Crystal	Symmetry	System	Theory	E_surf [J/m2]
PdIn14Ge6S28	P-1	(011) surface	r²SCAN	0.26
BSBr (010)	Pca21, orthorhombic	-	r²SCAN+rVV10	0.14
AgCuZnGeSe4 (110)	I-4, tetragonal	-	r²SCAN	0.52
Nb3Ge5As (001)	C2, monoclinic	-	r²SCAN+rVV10	1.75
Ni(NO3)2	I41/a	(121) surface	r²SCAN+U	0.20
silver orthosilicate (221)	P42/n, tetragonal	-	r²SCAN	0.63
cesium pertechnetate (111)	Pbcn, orthorhombic	-	r²SCAN+rVV10	0.14
Ta(SeO3)F3 (0001)	R-3, rhombohedral	-	r²SCAN+rVV10	0.13
Al6Ge5 (0001)	R-3c, rhombohedral	-	r²SCAN	0.79
RuGaAl	Fdd2	(110) surface	r²SCAN	2.00
Li3NbSe4	Pna21	(201) surface	r²SCAN+rVV10	0.36
Ag4MgCd8In3Se15I (100)	Pm, monoclinic	-	r²SCAN	0.35
Al3H4F5 (112)	C2/c, monoclinic	-	r²SCAN	0.75
TlMg7Zn6Te7Se7 (02-21)	R3, rhombohedral	-	r²SCAN	0.40
Al14Sb17 (11-20)	R3m, rhombohedral	-	r²SCAN+rVV10	0.67
GeTa4Te4 (100)	Ibam, orthorhombic	-	r²SCAN+rVV10	0.18